formula	symmetry	system	method	result
Ba₂ZrPbO₆	Fm-3m	-1% uniaxial strain along [111]	PET-MAD-S 1.6 (machine-learned potential)	E(ε) − E(0) 0.966 meV atom⁻¹; stress along the uniaxial loading direction (positive for tension) -2.012 GPa
Cu2HgPbS4	I-42m	+2% biaxial strain in the (001) plane	HSEsol	E(ε) − E(0) 3.738 meV atom⁻¹; average in-plane stress (tensile positive) 1.386 GPa
Li₂SnO₃	Cmmm	+2.4% uniaxial strain along [100], other dimensions held	r²SCAN	E(ε) − E(0) 5.193 meV atom⁻¹; stress along the uniaxial loading direction (positive for tension) 6.394 GPa
BeSe	P4₂/mnm	+2% uniaxial strain along [001]	r²SCAN	E(ε) − E(0) 2.978 meV atom⁻¹; stress along the uniaxial loading direction (positive for tension) 2.643 GPa